Simulation summary

Within MS2, AlFe2O4 spinel (Fd-3m) is found to have a net magnetization of 1.29 μ_B/atom.
Within DFT (PBEsol), CdMn5Se (P4/mmm) (-1.6% biaxial strain parallel to (001)) is found to have a net magnetization of 0.00 μ_B/atom.